Computed values

[WC] hcp Ta (P63/mmc) (remark: doubtful: it includes the strain energy of another functional's geometry): energy relative to the Cccm structure = 180.9 meV/atom